At the r²SCAN+rVV10 level, La5BiSb4 (space group No. 71) shows a nearest-neighbour bond length d(La–Sb) of 3.26 Å and a nearest-neighbour bond length d(La–Bi) of 3.27 Å.